Simulation summary

compound; system; theory; remark; result
isolated neutral Ba–Bi atom pair; lowest-energy state found, with respect to the isolated atoms; scalar-relativistic r²SCAN; not checked against measurements; "interaction energy (0.9 Å apart) 625.6 eV; interaction energy (1 Å apart) 402.9 eV; interaction energy (1.1 Å apart) 265.7 eV"
an isolated pair of neutral Sb and Ir atoms; lowest electronic state found, relative to the separate atoms; scalar-relativistic PBE0; not checked against measurements; "interaction energy (0.4 Å apart) 8497.4 eV; interaction energy (0.45 Å apart) 5905.6 eV; interaction energy (0.5 Å apart) 4243.9 eV; interaction energy (0.6 Å apart) 2349.9 eV; interaction energy (0.7 Å apart) 1351.1 eV; interaction energy (0.8 Å apart) 798.7 eV"